Calculations on the reaction Ti-O + H2 → Ti-H + H-O of one molecule with one Ti-O bond in glassy TiO2 (at one 2.22 Å bond picked as typical, with the attacked Ti bonded to 6 O, and the leaving O to 4 Ti at angles of 101°, 109° and 141° to the bond, in the product) with r2SCAN+rVV10 (remark: a learned potential made the glass; other bonds change too; reducing the cations instead may be far more favourable) yield a Bader charge on Ti at the site of attack of 2.21 e, a leaving O Bader charge of -1.27 e, a net Bader charge on the reacting molecule's attacking H of -0.50 e and a Bader effective charge of the H atom that undergoes transfer of 0.61 e.